Task: estimate the DFT (PBEsol) result for the (112̄0) facet of Be₂Co₄GaGe (space group No. 166) (3.8 Å film).
Answer: specific surface energy 2.4 J m⁻²

Task: estimate the SCAN result for the (001) facet of WMo₂Si₆ (space group No. 21) (13.2 Å film) (remark: doubtful: it includes the strain energy of another functional's geometry).
Answer: specific surface energy 2.2 J m⁻²